Simulation summary

1. InGaZnO₄ in a low-density amorphous state at 5.24 g/cm³, O atom (bonded to 2 In and 2 Zn; 3.78 Å from the defect) at interstitial H (charge -1; as H on metal; nearest metals Zn at 1.6 Å, Zn at 2.6 Å, Ga at 2.7 Å, Zn at 3.1 Å and In at 3.1 Å): r²SCAN (remark: such values missed their lab check; a learned potential made the glass; usually not the lowest form at this charge) quadrupole coupling C_Q of ¹⁷O 2.30 MHz, field-gradient asymmetry η 0.23